Computed values

compound, space group, system, method, remark, result
anatase (titanium dioxide), -, "substitutional Mg impurity at the Ti site neighboring a substitutional F impurity at the O site (Mg_Ti–F_O), charge 0, spin 1/2, about C2v symmetry, nucleus: Ti with 6 O at 1.84 to 2.07 Å, 2.07 Å from the atom with the most spin, mean of 2 alike", DFT-HSE06, this charge is never the stable one, isotropic hyperfine parameter a for ⁴⁷Ti 3.34 MHz; ⁴⁷Ti anisotropic hyperfine coupling b (A∥ = a + 2b) -0.18 MHz; CQ(⁴⁷Ti) 16.9 MHz; EFG asymmetry parameter η 0.52; net spin within the atom's Voronoi cell -0.022 electrons; PAW-sphere s spin population of the atom -0.001 electrons
HfSiO₄ (hafnium silicate), I4₁/amd, "O vacancy neighboring a substitutional Ti impurity at the Hf site (V_O–Ti_Hf), charge -2, spin 1, about Cs symmetry, nucleus: Ti with 6 O at 2.21 to 2.55 Å, part of the defect and with the most spin", PBEsol on HSE06 geometries, "transition-metal guests' couplings missed their lab check; much of the isotropic part may be the PAW potential's error; the orbital term is left out, and may be large", isotropic hyperfine parameter a for ⁴⁷Ti 26.7 MHz
AlN (aluminum nitride), -, "substitutional Y impurity at the Al site neighboring a substitutional Ti impurity at the Al site (Y_Al–Ti_Al), charge 0, spin 1/2, about Cs symmetry, nucleus: Ti with 4 N at 1.96 to 2.05 Å, part of the defect and with the most spin", r2SCAN on HSE06 geometries, "transition-metal guests' couplings missed their lab check; much of the isotropic part may be the PAW potential's error; the orbital term is left out, and may be large; in a test radical the isotropic part was over 25% off the all-electron value", isotropic hyperfine parameter a for ⁴⁷Ti 18.5 MHz
MgO (magnesium oxide), -, "substitutional Ti impurity at the Mg site neighboring a substitutional Al impurity at the Mg site (Ti_Mg–Al_Mg), charge +1, spin 1, about C2v symmetry, nucleus: Ti with 6 O at 2.14 to 2.17 Å, part of the defect and with the most spin", DD-PBE0 on HSE06 geometries, "transition-metal guests' couplings missed their lab check; much of the isotropic part may be the PAW potential's error; the orbital term is left out, and may be large", isotropic hyperfine parameter a for ⁴⁷Ti 40.0 MHz
monoclinic hafnium oxide, P2₁/c, "substitutional Ti impurity at the Hf site neighboring a substitutional Sn impurity at the Hf site (Ti_Hf–Sn_Hf), charge +1, spin 1/2, about C1 symmetry, nucleus: Ti with 7 O at 1.89 to 2.24 Å, part of the defect, 2.06 Å from the atom with the most spin", DFT-HSE06, "transition-metal guests' couplings missed their lab check; much of the isotropic part may be the PAW potential's error; the orbital term is left out, and may be large", isotropic hyperfine parameter a for ⁴⁷Ti 3.36 MHz
bixbyite indium oxide, -, "substitutional Ti impurity at the In site neighboring a substitutional C impurity at the O site (Ti_In–C_O), charge +2, spin 1/2, on the In site with 6 O at a mean 2.19 Å, about C1 symmetry, nucleus: Ti with 5 O at 1.97 to 2.07 Å and 1 C at 1.99 Å, part of the defect, 1.99 Å from the atom with the most spin", PBEsol on HSE06 geometries, transition-metal guests' couplings missed their lab check, isotropic hyperfine parameter a for ⁴⁷Ti 3.99 MHz; ⁴⁷Ti anisotropic hyperfine coupling b (A∥ = a + 2b) 1.32 MHz
tetragonal strontium titanate, -, "substitutional vanadium impurity at the Ti site, charge -1, spin 1, about C1 symmetry, nucleus: Ti with 6 O at 1.84 to 2.04 Å, 3.85 Å from the atom with the most spin", DFT-HSE06, hardly checked against measurements for such a metal; some of the distortion may be the host's own, isotropic hyperfine parameter a for ⁴⁷Ti 1.22 MHz; ⁴⁷Ti anisotropic hyperfine coupling b (A∥ = a + 2b) -0.11 MHz